DFT results

Al2SiTe(110) surface (I-42d), slab thickness = 6.3 Å | PBEsol | γ_surf 0.74 J/m2
Mg5S4Se(100) surface (I4/mmm), slab thickness = 3.7 Å | SG4 | γ_surf 0.71 J/m2
intermetallic RhCo3(311) surface (Pm-3m), slab thickness = 4.3 Å | BLYP (remark: doubtful: it includes the strain energy of another functional's geometry) | γ_surf 1.77 J/m2
Al5P4Sb(100) surface (I-4), slab thickness = 4.4 Å | BLYP+D3 (remark: doubtful: it includes the strain energy of another functional's geometry) | γ_surf 1.40 J/m2
Ni3Ge4 (C2/m), (001) surface, 4.7 Å film | HSE06 (remark: doubtful: it includes the strain energy of another functional's geometry) | γ_surf 1.19 J/m2
intermetallic Y2Pd2Al(101) surface (P4/mbm), slab thickness = 11.7 Å | PBEsol | γ_surf 1.36 J/m2
TiV2WN2 (titanium vanadium tungsten nitride) (Imm2), (100) surface, slab thickness = 5.9 Å | PET-OMAD-S (machine-learned potential) | γ_surf 2.24 J/m2
GdAl2Si2 (gadolinium aluminum silicide) (P-3m1), (11-20) surface, slab thickness = 4.2 Å | HSE06 (remark: doubtful: it includes the strain energy of another functional's geometry) | γ_surf 1.13 J/m2